Task: estimate the r²SCAN result for Cu3TaPo4 (space group P-43m, cubic) (temperature: 900, carriers: electrons, doping: 19).
Answer: best-to-worst-axis S²σ ratio at 900 K from AMSET, at the electron concentration that maximizes the best-axis S²σ 1.0, zT_max (n-type, 900 K, assumed κ_lat) 1.83, conduction-band deformation potential 2.0 eV, clamped-ion permittivity ε_∞ used for AMSET transport calculations 9.9, relative permittivity ε_r (static, AMSET input) 10.5 and effective polar-optical-phonon (POP) energy 9 meV